crystal & space group & system & theory & remark & zero phonon line (electron capture at charge -1) [eV] & relaxation energy (electron capture at charge -1) [eV] & mean phonon energy (electron capture at charge -1) [meV] & lower bound on the Huang Rhys factor (electron capture at charge -1) & classical barrier to nonradiative capture (electron capture at charge -1) [eV] & emission peak if radiative (electron capture at charge -1) [eV] \\
\hline
ordered In$_{0.125}$Al$_{0.875}$N & Cm & K-on-Al substitution (K$_\text{Al}$), ordered alloy, Wyckoff position 2a, coordinated by 4 N at an average distance of 1.91 Å & HSE06 & a lower state may be missing & 2.61 & 0.79 & 68 & 11.6 & 1.05 & 1.82 \\